Calculated properties

## pristine NiSi(010) in the Pnma setting with b as the smallest lattice parameter, C atom (bonded to 3 H and Al) of intact adsorbed AlMe2(OiPr), adsorption density 0.44 nm⁻²
RPBE ΔSCF on r²SCAN+rVV10 geometries results
remark: not checked against measurements; the thin slab distorts; the surface is metastable, as it has a lower form; at best metastable, as a reacted form is lower
core-level C 1s binding-energy shift (relative to C bonded to 3 H and Al in gaseous AlMe2(OiPr), 1.95 Å from its heavy neighbour, after adding the adsorbate-free surface's work function): -1.55 eV

## gaseous MoCp2(NH2)2, name: diamidobis(cyclopentadienyl)molybdenum
ωB97M-V//ωB97X-D3(BJ) results
remark: a ground state's spin is unsure
C 2p AO contribution to the excess-electron MO (optimized anion): 16 %

## reaction Ru(PhEt)(chd)* → Ru(chd)* + PhEt* on Ru(10-15) precovered with 11.8 H per nm², 1.69 nm² cell, PhEt: ethylbenzene, chd: 1,3-cyclohexadiene
harmonic transition-state theory on rev-vdW-DF2 results
remark: this method missed its lab check on clean surfaces' barriers; an adsorbate's ring lies on the surface, and has nearly left its metal; the barrier may be too high, as the path starts above the reactants' lowest state; may be too fast, as any rise to the separated fragments isn't counted
log₁₀ of the forward rate constant kf (s⁻¹) at 200 °C: 7.9
log₁₀ of the forward rate constant kf (s⁻¹) at 300 °C: 8.9
log₁₀ of the forward rate constant kf (s⁻¹) at 400 °C: 9.5

## breaking of the Zr-O bond in a cluster model of ZrO2, Zr(OH)3-OZr(OH)3, on reaction with OH⁻ in the aqueous phase, no additional explicit H2O molecules, 1 mol/L etchant, hydrolytic route
B3LYP-D4/C-PCM results
remark: this method missed its lab check; the metal has fewer neighbors than in many solids, so may react far more easily than its film; the metal may hold too few waters; with so few waters the barrier may be far off; ωB97M-V's barriers on metals are below measured ones; forms with a further bridge, which can be much lower, were left out
Gibbs free energy increase at 25 °C between the two points that define the ωB97M-V barrier: 75.5 kJ/mol

## 4H-carborundum, Cl_C-Ti_Si pair, 4H polytype, charge -1, spin 1, on the quasi-cubic site of C and the quasi-cubic site of Si, about Cs symmetry, nucleus: Si with 4 C at 1.81 to 1.91 Å, 3.17 Å from the atom with the most spin, mean of 2 alike
HSE06 results
N↑ − N↓ in the atom's Voronoi cell: 0.013 electrons
site-projected net spin of s character (PAW sphere): 0.002 electrons
p-projected spin magnetization within the atom's PAW sphere: 0.002 electrons
d contribution to the site's PAW-sphere spin magnetisation: 0.001 electrons

## rutile TiO2 with 1 Pb for Ti and 2 F for O in 16 formula units, lowest arrangement found, stress-free, space group C2, the ideal rutile cell's axes a ≤ b
LDA results
remark: not checked against measurements; the rutile cell can't hold a distortion that may lower it
a: 4.606 angstrom
unit-cell edge length b: 4.606 angstrom
c-axis lattice constant: 2.979 angstrom
cell volume per formula unit: 31.59 Å³
max. cell-angle deviation from 90°: 1.5 deg

## o-hafnium(IV) oxide (No. 29), F_O-Ti_Hf pair, charge +2, spin 1/2, on the O site with 3 Hf at a mean 2.10 Å, about C1 symmetry, nucleus: O with 3 Hf at 2.05 to 2.17 Å, 2.78 Å from the atom with the most spin
DD-PBE0 on HSE06 geometries results
remark: the electron may be partly the host's own
isotropic hyperfine parameter a for ¹⁷O: -3.93 MHz
uniaxial hyperfine constant b of the oxygen-17 nucleus (A∥ = a + 2b): -4.70 MHz
oxygen-17 quadrupole coupling constant (QCC): 1.06 MHz
N↑ − N↓ in the atom's Voronoi cell: 0.026 electrons

## gallium zinc oxide (amorphous, 1 Ga per 5 Zn), O atom (neighbours Ga at 1.97 Å (which has 4 O), Zn at 1.98 Å (3 O), Zn at 1.99 Å (4 O), Zn at 2.09 Å (3 O); 2.62 Å from the defect) at an O vacancy holding one H (charge +1; as H on metal; the missing O was bonded to 1 Ga and 3 Zn; nearest metals Ga at 1.8 Å, Zn at 2.0 Å, Zn at 2.5 Å, Zn at 2.7 Å and Ga at 3.2 Å)
r2SCAN results
remark: not checked against measurements; a learned potential made the glass; without the cell's charged background, about 0.2 eV higher per unit of positive charge; with the core hole its sign may differ
initial-state contribution to the O 1s binding energy shift from the average over O atoms in the defect-free film: 0.89 eV
O 1s binding energy shift without final-state effects, relative to the same atom in the absence of the defect: 0.71 eV